Computed values

1. monoclinic OZn2Zr4 (No. 12): DFT-PBEsol net magnetization 0.00 Bohr magnetons per atom
2. hexagonal As2AuNa5 (No. 194): DFT-HSE06 calculated band gap 0.83 eV
3. monoclinic Bi2ClS4Sc (No. 12): r2SCAN's bands fitted to HSE06's (with spin-orbit coupling) input bandgap (HSE06+SOC) 1.97 eV
4. orthorhombic InPdSn2 (No. 64): r2SCAN+rVV10, with independent particles k_film(365 nm) 3.37, optical constant n of the film at a wavelength of 365 nm 1.57
5. hexagonal Al4Ni2Sc3 (No. 174): DFT-r2SCAN theoretical density 4.01 g cm⁻³, formation energy with respect to competing phases 12 meV atom⁻¹, cohesive energy of the solid 4.60 eV/atom, Fermi-level density of states 0.30 per eV per atom
6. hcp Dy (P63/mmc), (10-11) surface: DFT-r2SCAN surface formation energy 1.04 J m-2
7. orthorhombic B5Bi3O12 (No. 62): DD-r2SCANH with spin-orbit coupling calculated band gap 5.47 eV
8. monoclinic BiS2 (No. 12): rev-vdW-DF2 mean atomic volume 24.0 Å³/atom
9. cubic HoIn3 (No. 221), (111) face: DFT-r2SCAN surface formation energy 0.70 J m-2
10. CuC2N3 (Cmcm): r2SCAN with independent particles and HSE06's gap, at 589 nm birefringence Δn at 589 nm for a photon energy below the direct gap 0.996, refractive index at 589 nm (for photon energies below the direct gap) 2.11
11. orthorhombic HfO5Y2 (No. 62): DFT-r2SCAN calculated E_g^dir 3.70 eV
12. tetragonal K3NaSe8Sn3 (No. 125): r2SCAN+rVV10 theoretical density 4.17 g cm⁻³, formation energy with respect to competing phases -1 meV atom⁻¹, cohesive energy of the solid 3.32 eV/atom [experimental value: K3NaSe8Sn3 (tetragonal): density 4.155 g/cm³ (X-ray density)]
13. orthorhombic Te3Y2 (No. 70): DFT-r2SCAN net magnetization 0.00 Bohr magnetons per atom
14. ErSeI (Pmmn): Boltzmann equation in r2SCAN+rVV10 fraction of the phonon thermal conductivity carried by interband tunneling at 300 K (r2SCAN BTE) 2.06 %, ratio of maximum to minimum directional lattice thermal conductivity at 300 K from the Boltzmann transport equation with the r2SCAN functional 7.32, 300 K lattice thermal conductivity (LTC) in the lowest-κ direction from r2SCAN Boltzmann transport calculations 0.57 W/mK, mean relative phonon linewidth at 300 K (BTE, r2SCAN) 1.41 %, average κ_lat (r2SCAN+vdW, 300 K) 2.7 W/mK
15. monoclinic Bi3InTe6 (No. 8), temperature: 300: r2SCAN+rVV10 phonon thermal conductivity κ_ph in the direction where it is highest, from the Boltzmann equation with r2SCAN at 300 K 1.01 W/mK, directionally averaged lattice thermal conductivity κ_l at 300 K for a monoisotopic composition (Peierls–Boltzmann equation, r2SCAN) 0.78 W/mK, four-phonon scattering rate of heat-carrying phonons normalized to their total rate at 300 K (Boltzmann equation, r2SCAN functional) 10.9 %, phonon mean free path at 50% cumulative lattice thermal conductivity at 300 K (BTE, r2SCAN) 22.7 nm
16. hexagonal B2GdRu3 (No. 191): DFT-r2SCAN G 100 GPa, E 262 GPa